Simulation summary

compound	case	method	remark	Hf 4f7/2 CLS relative to Hf coordinated to 4 Cl in an isolated HfCl₄ molecule [eV]	Hf 4f7/2 CLS in the initial-state approximation, relative to Hf bonded to 4 Cl in an isolated HfCl₄ molecule [eV]	Hf 4f7/2 core-level shift minus its initial-state part, relative to Hf bonded to 4 Cl in gas-phase HfCl₄ [eV]
clean (001) face of HfO₂ in the monoclinic phase	Hf atom (bonded to 4 Cl, and to 2 O of the surface) of intact adsorbed HfCl4, at a coverage of 0.95/nm²	r2SCAN ΔSCF on r2SCAN+rVV10 geometries	not checked against measurements; the surface is metastable, as it has a lower form; partly dissociated, with a bond stretched by over 18%; a bond of the surface opens; less sure for a transition metal in a compound	-1.86	-0.64	-1.22